According to SOGGA, BaRh$_2$GeAs in Fmm2 has a volume of 21 Å³/atom.
According to r²SCAN, KRbH$_2$F$_4$ in I422 has a volume of 14 Å³/atom.